Task: estimate the PBEsol result for Ir$_{2}$Co$_{2}$PdAl$_{5}$ (C2/m, no. 12).
Answer: atomic volume 13 Å3/atom

Q: What does r2SCAN give for PtCu$_{3}$ (Pmm2, no. 25)?
A: The atomic volume is 13 Å3/atom.

Q: What does PBEsol give for CdMoF$_{6}$ (R$\bar{3}$, no. 148)?
A: The max. atomic spin moment m$_{s}$ is 1.225 μ_B.

Q: What does r²SCAN+SOC give for BaSr$_{3}$O$_{4}$ (Pm$\bar{3}$m, no. 221)?
A: The atomic volume is 18 Å3/atom.

Task: estimate the r2SCAN result for RhBO$_{3}$ (R$\bar{3}$c, no. 167).
Answer: electron effective mass 1.68 m_0

Q: What does r2SCAN give for InB$_{3}$P$_{3}$As (Cm, no. 8)?
A: The atomic volume is 15 Å3/atom.

Task: estimate the PBEsol result for Li$_{2}$Ba$_{2}$AsBi (P$\bar{6}$m2, no. 187) (in the Li$_{2}$Ba$_{2}$SbBi lattice).
Answer: electron effective mass 0.34 m_0

Q: What does PBEsol give for D019 WCo$_{3}$ (ferromagnetic order)?
A: The formation energy per atom is -0.1 eV atom⁻¹.

Task: estimate the OFR2 result for MoCoIrGe (F$\bar{4}$3m, no. 216).
Answer: electronic DOS in a window of about ±0.2 eV centered on the Fermi energy 0.509 states/eV per atom and mean Fermi speed 2.948 10⁵ m/s

Task: estimate the r2SCAN result for V$_{2}$Cr$_{2}$C$_{3}$ (C2/m, no. 12) ((001)-plane biaxial strain: +1.5%).
Answer: atomic volume 10 Å3/atom

Q: What does HSE06 give for ZrB$_{12}$ (Fm$\bar{3}$m, no. 225) ((001)-plane biaxial strain: -1%)?
A: The electronic DOS in a window of about ±0.4 eV centered on the Fermi energy is 0.085 states/eV per atom, the strain-induced change in total energy is 2.729 meV/atom and the average in-plane stress (tensile positive) is -5.762 GPa.

Task: estimate the PBEsol result for IrCo3Ru (R3m).
Answer: degree of spin polarisation around E$_{F}$ -12.74 % and max. atomic spin moment m$_{s}$ 1.524 μ_B

Q: What does rev-vdW-DF2 give for Pt3SSe5 (P31m)?
A: The single-crystal elastic constant C44 is 34.79 GPa and the ν$_{H}$ is 0.241.

Q: What does PBEsol give for Ba$_{2}$SrLu$_{4}$O$_{9}$ (R32, no. 155) (at 5 gigapascals)?
A: The atomic volume is 15 Å3/atom.

Task: estimate the r²SCAN+rVV10 result for Ga4Al4P5As3 (P3m1) (remark: doubtful: it includes the strain energy of another functional's geometry).
Answer: formation energy per atom -0.6 eV atom⁻¹

Q: What does r2SCAN give for ZrCo$_{2}$P$_{2}$ (P$\bar{3}$m1, no. 164)?
A: The formation energy per atom is -0.9 eV atom⁻¹.